DFT results

Task: estimate the HSE06 hybrid DFT result for a freestanding sheet of Bi3Sb3Se5S4 (remark: doubtful: it includes the strain energy of another functional's geometry).
Answer: energy of mixing from BiSbS3 and BiSbSe3 as such sheets 1.278 meV/atom